DFT results

YCo2BGe (I4mm)
functional: DFT (PBEsol)
lowest optical phonon at the zone centre (negative if imaginary): 176.1 cm⁻¹

zinc lead silicide (Zn₅Pb₃Si₄) (P4̄3m, cubic)
functional: DFT (PBEsol)
remark: doubtful: the cell and its end members may not have kept one structure
energy of mixing from Zn2Si and Pb2Si in the Fm-3m structure: 144.5 meV/atom